At the DFT-r2SCAN level, YAl3Ga2N6 (P3m1, trigonal) shows a calculated VBM–CBM gap of 0.95 eV.